| Crystal | Case | Method | Remark | NQCC C_Q for ¹⁷O [MHz] | Quadrupolar asymmetry parameter ηQ |
|---|---|---|---|---|---|
| non-crystalline In–Ga–Zn oxide with [In]:[Ga]:[Zn] = 1:3:6 | O atom (bonded to 1 Ga and 2 Zn; 3.11 Å from the defect) at an O vacancy holding two H (charge +2; as one H on metal and a hydroxyl; the missing O was bonded to 1 Ga and 3 Zn; nearest metals Ga at 1.6 Å, Zn at 2.1 Å, Zn at 2.1 Å, Zn at 2.6 Å and In at 3.4 Å) | DFT-r2SCAN | such values missed their lab check; a learned potential made the glass; the sign means little, as η is near 1 | 5.44 | 0.90 |